DFT results

Ba3Ge5 (Cmcm), at the r2SCAN equilibrium geometry, lattice constants ordered b < a < c by DFT (PBEsol) → Sharvin conductance per unit area through the (001) plane 0.213 ×10¹⁵ S/m², Sharvin conductance per unit area through the (100) plane 0.183 ×10¹⁵ S/m², Sharvin conductance per unit area through the (010) plane 0.186 ×10¹⁵ S/m², Sharvin conductance per unit area through the (110) plane 0.199 ×10¹⁵ S/m², Sharvin conductance per unit area through the (101) plane 0.209 ×10¹⁵ S/m², Sharvin conductance per unit area through the (011) plane 0.213 ×10¹⁵ S/m²
CaZnSn (P63mc), r2SCAN-optimized geometry by LAK → Sharvin conductance per unit area through the (0001) plane 0.0562 ×10¹⁵ S/m², Sharvin conductance per unit area through the (10-10) plane 0.0855 ×10¹⁵ S/m², Sharvin conductance per unit area through the (11-20) plane 0.0866 ×10¹⁵ S/m², Sharvin conductance per unit area through the (10-11) plane 0.0801 ×10¹⁵ S/m²
TiB (Pnma) by HSE06 hybrid DFT (remark: not checked against measurements) → Sharvin conductance per unit area through the (001) plane 0.530 ×10¹⁵ S/m², Sharvin conductance per unit area through the (100) plane 0.480 ×10¹⁵ S/m², Sharvin conductance per unit area through the (010) plane 1.03 ×10¹⁵ S/m², Sharvin conductance per unit area through the (110) plane 0.940 ×10¹⁵ S/m², Sharvin conductance per unit area through the (101) plane 0.506 ×10¹⁵ S/m², Sharvin conductance per unit area through the (011) plane 0.893 ×10¹⁵ S/m²
CdMo6Se8 (R-3), r2SCAN structure by HSE06 hybrid DFT → Sharvin conductance per unit area through the (0001) plane 0.129 ×10¹⁵ S/m², Sharvin conductance per unit area through the (10-10) plane 0.127 ×10¹⁵ S/m², Sharvin conductance per unit area through the (11-20) plane 0.126 ×10¹⁵ S/m², Sharvin conductance per unit area through the (10-11) plane 0.130 ×10¹⁵ S/m²
LiMgPdSn (F-43m), r2SCAN structure by r2SCAN + SOC → Sharvin conductance per unit area through the (001) plane 0.604 ×10¹⁵ S/m², Sharvin conductance per unit area through the (110) plane 0.606 ×10¹⁵ S/m², Sharvin conductance per unit area through the (111) plane 0.635 ×10¹⁵ S/m²
Ni2Ga3 (P-3m1) by LAK (remark: not checked against measurements) → Sharvin conductance per unit area through the (0001) plane 0.436 ×10¹⁵ S/m², Sharvin conductance per unit area through the (10-10) plane 0.581 ×10¹⁵ S/m², Sharvin conductance per unit area through the (11-20) plane 0.571 ×10¹⁵ S/m², Sharvin conductance per unit area through the (10-11) plane 0.546 ×10¹⁵ S/m², orientation-averaged ballistic conductance per unit area 0.535 ×10¹⁵ S/m²
TaNiGe (Pnma), at the r2SCAN equilibrium geometry, lattice constants ordered b < a < c by LAK → Sharvin conductance per unit area through the (001) plane 0.329 ×10¹⁵ S/m², Sharvin conductance per unit area through the (100) plane 0.481 ×10¹⁵ S/m², Sharvin conductance per unit area through the (010) plane 0.367 ×10¹⁵ S/m², Sharvin conductance per unit area through the (110) plane 0.370 ×10¹⁵ S/m², Sharvin conductance per unit area through the (101) plane 0.428 ×10¹⁵ S/m², Sharvin conductance per unit area through the (011) plane 0.358 ×10¹⁵ S/m²
tetragonal Nb5Ge3, r2SCAN-optimized geometry by DFT (PBEsol) → Sharvin conductance per unit area through the (001) plane 0.301 ×10¹⁵ S/m², Sharvin conductance per unit area through the (100) plane 0.351 ×10¹⁵ S/m², Sharvin conductance per unit area through the (110) plane 0.365 ×10¹⁵ S/m², Sharvin conductance per unit area through the (101) plane 0.327 ×10¹⁵ S/m², Sharvin conductance per unit area through the (111) plane 0.339 ×10¹⁵ S/m²
Pd5TlSe (P4/mmm), r2SCAN structure by HSE06 hybrid DFT → Sharvin conductance per unit area through the (001) plane 0.312 ×10¹⁵ S/m², Sharvin conductance per unit area through the (100) plane 0.327 ×10¹⁵ S/m², Sharvin conductance per unit area through the (110) plane 0.371 ×10¹⁵ S/m², Sharvin conductance per unit area through the (101) plane 0.352 ×10¹⁵ S/m², Sharvin conductance per unit area through the (111) plane 0.377 ×10¹⁵ S/m²
tetragonal Mo5Si3 (I4/mcm), r2SCAN structure by r2SCAN meta-GGA → Sharvin conductance per unit area through the (001) plane 0.432 ×10¹⁵ S/m², Sharvin conductance per unit area through the (100) plane 0.496 ×10¹⁵ S/m², Sharvin conductance per unit area through the (110) plane 0.464 ×10¹⁵ S/m², Sharvin conductance per unit area through the (101) plane 0.449 ×10¹⁵ S/m², Sharvin conductance per unit area through the (111) plane 0.456 ×10¹⁵ S/m²
1T-Nb2CS2 (P-3m1), r2SCAN structure by DFT (PBEsol) (remark: without dispersion, so weakly bound layers or chains may lie too far apart) → Sharvin conductance per unit area through the (0001) plane 0.0859 ×10¹⁵ S/m², Sharvin conductance per unit area through the (10-10) plane 0.450 ×10¹⁵ S/m², Sharvin conductance per unit area through the (11-20) plane 0.461 ×10¹⁵ S/m², Sharvin conductance per unit area through the (10-11) plane 0.431 ×10¹⁵ S/m²
CaCdPb (P-62m), r2SCAN structure by r2SCAN meta-GGA → Sharvin conductance per unit area through the (0001) plane 0.106 ×10¹⁵ S/m², Sharvin conductance per unit area through the (10-10) plane 0.133 ×10¹⁵ S/m², Sharvin conductance per unit area through the (11-20) plane 0.132 ×10¹⁵ S/m², Sharvin conductance per unit area through the (10-11) plane 0.124 ×10¹⁵ S/m²
Na3B20 (Cmmm), r2SCAN cell and atomic positions, with b > a > c by DFT (PBEsol) → Sharvin conductance per unit area through the (001) plane 0.145 ×10¹⁵ S/m², Sharvin conductance per unit area through the (100) plane 0.270 ×10¹⁵ S/m², Sharvin conductance per unit area through the (010) plane 0.148 ×10¹⁵ S/m², Sharvin conductance per unit area through the (110) plane 0.259 ×10¹⁵ S/m², Sharvin conductance per unit area through the (101) plane 0.233 ×10¹⁵ S/m², Sharvin conductance per unit area through the (011) plane 0.151 ×10¹⁵ S/m²
TiIrSi (Pnma), r2SCAN structure, axes b < a < c by LAK → Sharvin conductance per unit area through the (111) plane 0.417 ×10¹⁵ S/m²
BaPd2P4 (I4/mmm), r2SCAN-optimized geometry by HSE06 hybrid DFT → Sharvin conductance per unit area through the (001) plane 0.150 ×10¹⁵ S/m², Sharvin conductance per unit area through the (100) plane 0.190 ×10¹⁵ S/m², Sharvin conductance per unit area through the (110) plane 0.198 ×10¹⁵ S/m², Sharvin conductance per unit area through the (101) plane 0.178 ×10¹⁵ S/m², Sharvin conductance per unit area through the (111) plane 0.184 ×10¹⁵ S/m²
Ag3BO3 (R32), r2SCAN-optimized geometry by HSE06 hybrid DFT (remark: its Fermi surface is small, so slight doping could change this greatly; the lattice has imaginary phonons at 295 K in one or more functionals) → Sharvin conductance per unit area through the (0001) plane 0.00524 ×10¹⁵ S/m², Sharvin conductance per unit area through the (10-10) plane 0.00645 ×10¹⁵ S/m², Sharvin conductance per unit area through the (11-20) plane 0.00648 ×10¹⁵ S/m², Sharvin conductance per unit area through the (10-11) plane 0.00547 ×10¹⁵ S/m²
Li2La2Si3 (Cmcm), DFT-r2SCAN optimised structure, a0 < c0 < b0 by r2SCAN + SOC → Sharvin conductance per unit area through the (111) plane 0.0993 ×10¹⁵ S/m²
TiPdGe (P-62m), r2SCAN-optimized geometry by r2SCAN meta-GGA → Sharvin conductance per unit area through the (0001) plane 0.159 ×10¹⁵ S/m², Sharvin conductance per unit area through the (10-10) plane 0.120 ×10¹⁵ S/m², Sharvin conductance per unit area through the (11-20) plane 0.123 ×10¹⁵ S/m², Sharvin conductance per unit area through the (10-11) plane 0.153 ×10¹⁵ S/m²
BiReO4 (Cmcm), DFT-r2SCAN optimised structure, a0 < c0 < b0 by r2SCAN meta-GGA → Sharvin conductance per unit area through the (001) plane 0.305 ×10¹⁵ S/m², Sharvin conductance per unit area through the (100) plane 0.381 ×10¹⁵ S/m², Sharvin conductance per unit area through the (010) plane 0.0424 ×10¹⁵ S/m², Sharvin conductance per unit area through the (110) plane 0.373 ×10¹⁵ S/m², Sharvin conductance per unit area through the (101) plane 0.447 ×10¹⁵ S/m², Sharvin conductance per unit area through the (011) plane 0.286 ×10¹⁵ S/m²
BaPd2As2 (I4/mmm), r2SCAN-optimized geometry by r2SCAN + SOC → Sharvin conductance per unit area through the (001) plane 0.185 ×10¹⁵ S/m², Sharvin conductance per unit area through the (100) plane 0.411 ×10¹⁵ S/m², Sharvin conductance per unit area through the (110) plane 0.444 ×10¹⁵ S/m², Sharvin conductance per unit area through the (101) plane 0.408 ×10¹⁵ S/m², Sharvin conductance per unit area through the (111) plane 0.442 ×10¹⁵ S/m²
Li2Sb (P-62c), r2SCAN-optimized geometry by r2SCAN + SOC → Sharvin conductance per unit area through the (0001) plane 0.259 ×10¹⁵ S/m², Sharvin conductance per unit area through the (10-10) plane 0.0432 ×10¹⁵ S/m², Sharvin conductance per unit area through the (11-20) plane 0.0430 ×10¹⁵ S/m², Sharvin conductance per unit area through the (10-11) plane 0.192 ×10¹⁵ S/m²
shandite-type Pd3Pb2Se2, r2SCAN-optimized geometry by r2SCAN meta-GGA → Sharvin conductance per unit area through the (0001) plane 0.198 ×10¹⁵ S/m², Sharvin conductance per unit area through the (10-10) plane 0.173 ×10¹⁵ S/m², Sharvin conductance per unit area through the (11-20) plane 0.170 ×10¹⁵ S/m², Sharvin conductance per unit area through the (10-11) plane 0.178 ×10¹⁵ S/m²
YRh3B2 (P6/mmm), r2SCAN-optimized geometry by DFT (PBEsol) → Sharvin conductance per unit area through the (0001) plane 0.974 ×10¹⁵ S/m², Sharvin conductance per unit area through the (10-10) plane 0.333 ×10¹⁵ S/m², Sharvin conductance per unit area through the (11-20) plane 0.336 ×10¹⁵ S/m², Sharvin conductance per unit area through the (10-11) plane 0.833 ×10¹⁵ S/m²
CrB-type NbB by TASK (remark: not checked against measurements) → Sharvin conductance per unit area through the (001) plane 0.573 ×10¹⁵ S/m², Sharvin conductance per unit area through the (100) plane 0.449 ×10¹⁵ S/m², Sharvin conductance per unit area through the (010) plane 0.561 ×10¹⁵ S/m², Sharvin conductance per unit area through the (110) plane 0.464 ×10¹⁵ S/m², Sharvin conductance per unit area through the (101) plane 0.500 ×10¹⁵ S/m², Sharvin conductance per unit area through the (011) plane 0.573 ×10¹⁵ S/m²